- crystalline Ru3Be on amorphous Al2O3 with 4.5 O/nm² between them: r2SCAN with HSE06 band edges (remark: a learned potential made the glass; doubtful) p-type Schottky barrier height 3.227 eV
- AlAs(001)–TiSi interface: DFT-r2SCAN interfacial energy γ 0.94 J m-2